Simulation summary

CsMnPuCl6 [P312]
functional: r2SCAN+U
mean Bader charge (Cs): 0.91 e
mean Bader charge (Mn): 1.47 e
mean Bader charge (Pu): 2.07 e
mean Bader charge (Cl): -0.74 e

RbHSeO4 [P212121]
functional: r2SCAN shifted to the HSE06 gap
refractive index at long wavelengths: 1.59
electronic permittivity: 2.52
refractive index at 589 nm: 1.60
birefringence at long wavelengths: 0.020
birefringence at 589 nm: 0.021
Abbe number: 58

Mg8Ir4B [Fd-3m]
functional: r2SCAN
states at Fermi level with spin-orbit coupling: 0.38 per eV per atom
cohesive energy with spin-orbit coupling: 3.89 eV/atom

Ba4ZrRu3O12 [R-3m]
functional: r2SCAN
shear modulus: 45.2 GPa
Young's modulus: 122 GPa
Poisson ratio: 0.35
density: 6.70 g/cm³
hydrostatic bulk modulus: 131 GPa
universal anisotropy index: 2.1